First-principles data

rVV10 run on Bi2Sc2STe5 (R3m, #160) finished: formation energy = -0.7 eV/atom